Computed values

SCAN run on ordered In0.5Al0.5 (space group R-3m), under 8 GPa finished: density of electronic states g(E) within roughly 0.2 eV on either side of the Fermi level = 0.383 states/eV per atom, average Fermi velocity = 15.07 10⁵ m/s
r²SCAN+rVV10 run on MgHg2ZnO4 (space group Pmmm) finished: density of electronic states g(E) within roughly 0.2 eV on either side of the Fermi level = 0.126 states/eV per atom
GFN1-xTB (tight binding) run on PbSi3C2Ge2 (space group P3m1) finished: density of electronic states g(E) within roughly 0.2 eV on either side of the Fermi level = 0.206 states/eV per atom
DFT-r2SCAN run on HfMoN2 (space group P-6m2) finished: density of electronic states g(E) within roughly 0.2 eV on either side of the Fermi level = 0.563 states/eV per atom, average Fermi velocity = 2.830 10⁵ m/s
DFT-PBE run on ordered LaW0.5Mo0.5N3 (space group Pmm2), under uniaxial strain of +2.4% in the [010] direction, other dimensions fixed (remark: doubtful) finished: density of electronic states g(E) within roughly 0.2 eV on either side of the Fermi level = 0.082 states/eV per atom
GFN1-xTB (tight binding) run on NbS2 (space group P-3m1) finished: density of electronic states g(E) within roughly 0.2 eV on either side of the Fermi level = 1.104 states/eV per atom, average Fermi velocity = 2.091 10⁵ m/s, Voigt–Reuss–Hill shear modulus = 31.58 GPa, polycrystalline Young's modulus (Hill) = 83.61 GPa, elastic tensor component C11 = 118.6 GPa, elastic tensor component C12 = 39.58 GPa
PBE+D3 run on Cu6SnSb (space group Pmm2), -1.5% uniaxial strain parallel to [001] finished: density of electronic states g(E) within roughly 0.2 eV on either side of the Fermi level = 0.216 states/eV per atom, uniaxial tensile stress (negative in compression) = -1.418 GPa
DFT-PBE run on NbO2 (space group I41/amd), at the lattice parameters of TiO2 finished: density of electronic states g(E) within roughly 0.2 eV on either side of the Fermi level = 0.264 states/eV per atom